First-principles data

interstitial F at the Σ7 (321)[-111] symmetric tilt grain boundary in CsCl-type RuAl (1.0 solutes per nm² of boundary) was studied in RPBE (remark: not checked against measurements), where its lowest segregation energy relative to the same kind of site in bulk RuAl (negative if bound) equals -2.10 eV.